{"compound": "orthorhombic Zr₂IrPtSi₂", "space_group": "No. 31", "system": "(100)-oriented surface, slab thickness = 5.8 Å", "method": "hybrid DFT (HSE06)", "remark": "doubtful: it includes the strain energy of another functional's geometry", "surface energy [J/m2]": 2.60}
{"compound": "RhPt4Al5", "space_group": "P4/m", "system": "(101) surface, 8.5 Å film", "method": "hybrid DFT (HSE06)", "remark": "doubtful: it includes the strain energy of another functional's geometry", "surface energy [J/m2]": 1.63}